Q: What does r2SCAN give for intermetallic VPt₆Ag [P4/mmm]?
A: The states at Fermi level with spin-orbit coupling is 1.04 per eV per atom.

Q: What does r2SCAN give for intermetallic Ni₂IrZn [Cmmm]?
A: The interband ε2 (0.5 eV) is 114, the interband ε2 (0.75 eV) is 52, the interband ε2 (1 eV) is 37, the interband ε2 (1.25 eV) is 35, the interband ε2 (1.5 eV) is 30 and the interband ε2 (2 eV) is 20.

Task: estimate the r2SCAN+U result for BaDy2MnO5 [Pnma].
Answer: mean spins with what they induce (Mn) 5 μB

Task: estimate the r2SCAN result for LaScMn2Si2C [Cm].
Answer: quadrupole coupling size (Sc) 11.1 MHz, highest NQR line (Sc) 2.32 MHz, field gradient Vzz (C) -2.08 ×10²¹ V/m² and field gradient's asymmetry (C) 0.39